When the (100) facet of VZr₂Si₂ (space group P4/mbm) (9.9-Å-thick slab) is calculated with PBEsol+DMFT, the max. long-lived d moment (PM state) is 2.271 μB and the maximum short-time (τ = 0) d-shell moment is 2.791 μB.

When a Zr_Pd× center in PdTi₂ZrO (space group I4/mcm) (supercell size: 30 atoms) is calculated with PBEsol+DMFT, the max. long-lived d moment (PM state) is 0.324 μB and the maximum short-time (τ = 0) d-shell moment is 1.631 μB.

When a Nb_Zr center in AlB2-type ZrB₂ (substituted fraction x = 1/8) is calculated with PBEsol+DMFT, the max. long-lived d moment (PM state) is 0.067 μB and the maximum short-time (τ = 0) d-shell moment is 1.677 μB.

When a Co_V× center in NiCoV₂Si₂ (space group P4̄m2) (supercell size: 24 atoms) is calculated with PBEsol+DMFT, the max. long-lived d moment (PM state) is 1.516 μB and the maximum short-time (τ = 0) d-shell moment is 1.865 μB.

When P substituting for V in α-Cu3V2O8 (space group P-1) (1 in 4) is calculated with PBEsol+DMFT, the max. long-lived d moment (PM state) is 0.901 μB and the maximum short-time (τ = 0) d-shell moment is 0.969 μB.

We ran PBEsol+DMFT on a V_Zn× center in GaCr₃Zn₂Se₈ (space group R3̄m) (supercell size: 28 atoms) (remark: not the ground state) and found that its max. long-lived d moment (PM state) is 3.216 μB and its maximum short-time (τ = 0) d-shell moment is 3.429 μB.

When Heusler AlCo₂Ti (space group Fm3̄m) is calculated with PBEsol+DMFT, the max. long-lived d moment (PM state) is 0.352 μB and the maximum short-time (τ = 0) d-shell moment is 1.582 μB.

We ran PBEsol+DMFT on VSnO2 (space group R-3m) and found that its max. long-lived d moment (PM state) is 1.976 μB and its maximum short-time (τ = 0) d-shell moment is 2.192 μB.